1. OH⁻-mediated Ge–O cleavage of Ge(OH)3-OSiH3, a cluster model of oxidized SiGe, in aqueous solution, 4 further explicit waters, etchant at 1 mol/L, associative path: r2SCAN-D4/SMD//B3LYP-D4 (remark: this method missed its lab check; the change with temperature is unreliable) log10 of the Eyring rate per bond in s⁻¹ (80 °C, 1 mol/L of etchant) 9.2
2. H3PO4-aided B-N bond scission by H2O in B(NH2)2-NHB(NH2)2 (cluster representing boron nitride), aqueous phase, 3 further explicit waters, etchant at 1 mol/L, associative path: ωB97M-V/C-PCM//B3LYP-D4 (remark: this method missed its lab check; the change with temperature is unreliable; probably overstates the barrier, as another protonated group would leave first) log10 of the Eyring rate per bond in s⁻¹ (80 °C, 1 mol/L of etchant) 3.6, log10 of the Eyring rate per bond in s⁻¹ (160 °C, 1 mol/L of etchant) 3.7
3. the aqueous cleavage of the Al-N bond of Al(NH2)2(NH3)-NHAl(NH2)2(NH3) (a cluster model of AlN) by H2O2 (keeping its O-O bond), 3 further explicit waters, etchant at 1 mol/L, a path on which the metal first binds the new group: LC-ωPBE-D3(BJ)/SMD//B3LYP-D4 (remark: this method missed its lab check; the change with temperature is unreliable; the metal has fewer neighbors than in many solids, so may react far more easily than its film; the metal may hold too few waters; ωB97M-V's barriers on metals are below measured ones; forms with a further bridge, which can be much lower, were left out) log10 of the Eyring rate per bond in s⁻¹ (80 °C, 1 mol/L of etchant) 4.6
4. hydrolytic cleavage of the zirconium–oxygen bond of the ZrO2 model compound Zr(OH)3-OZr(OH)3 by H3O⁺ in aqueous acid, 1 further explicit water, etchant at 1 mol/L, hydrolysis: ωB97M-V/C-PCM//B3LYP-D4 (remark: this method missed its lab check; the change with temperature is unreliable; a structure keeps a stray imaginary mode; the metal has fewer neighbors than in many solids, so may react far more easily than its film; the metal may hold too few waters; with so few waters the barrier may be far off; ωB97M-V's barriers on metals are below measured ones; forms with a further bridge, which can be much lower, were left out) log10 of the Eyring rate per bond in s⁻¹ (80 °C, 1 mol/L of etchant) 1.7, log10 of the Eyring rate per bond in s⁻¹ (160 °C, 1 mol/L of etchant) 3.7
5. the aqueous cleavage of the Si-O bond of Si(OSiH3)(OH)2-OH (a cluster model of SiO2) by HF with H3PO4, 3 further explicit waters, etchant at 1 mol/L, its parts already together, associative path: ωB97M-V/C-PCM//B3LYP-D4 (remark: this method missed its lab check; the change with temperature is unreliable) log10 of the Eyring rate per bond in s⁻¹ (80 °C, 1 mol/L of preassociated etchant) 1.4, log10 of the Eyring rate per bond in s⁻¹ (160 °C, 1 mol/L of preassociated etchant) 1.4
6. H3PO4 attack on a WO2(OH)-OWO2OH cluster representing WO3 with W–O bond rupture in aqueous medium, 4 further explicit waters, etchant at 1 mol/L, a path on which the metal first binds the new group: PBE0-D3(BJ)/SMD//B3LYP-D4 (remark: this method missed its lab check; the change with temperature is unreliable; B3LYP-D4 and ωB97M-V disagree, so the saddle may be misplaced; the metal has fewer neighbors than in many solids, so may react far more easily than its film; the metal may hold too few waters; ωB97M-V's barriers on metals are below measured ones; forms with a further bridge, which can be much lower, were left out) log10 of the Eyring rate per bond in s⁻¹ (80 °C, 1 mol/L of etchant) 6.3, log10 of the Eyring rate per bond in s⁻¹ (160 °C, 1 mol/L of etchant) 7.4
7. aqueous cleavage of the Si-O bond of Si(CH3)2(OH)-OH (a cluster model of a low-k organosilicate) by OH⁻, 3 further explicit waters, etchant at 1 mol/L, associative path: LC-ωPBE-D3(BJ)/SMD//B3LYP-D4 (remark: this method missed its lab check; the change with temperature is unreliable) log10 of the Eyring rate per bond in s⁻¹ (80 °C, 1 mol/L of etchant) 0.8
8. wet-chemical oxidation of the Ge–Ge bond in the germanium model GeH2(GeH3)-GeH3 with aqueous HOCl as the oxidant, 3 further explicit waters, etchant at 1 mol/L, one-step oxidation: LC-ωPBE-D3(BJ)/SMD//B3LYP-D4 (remark: this method missed its lab check; the change with temperature is unreliable; B3LYP-D4 and ωB97M-V disagree, so the saddle may be misplaced; only the oxidant's O transfer was searched, and its Cl transfer may be much faster; ωB97M-V's barriers for Ge and SiGe are far above those from measured etch rates) log10 of the Eyring rate per bond in s⁻¹ (80 °C, 1 mol/L of etchant) -13.7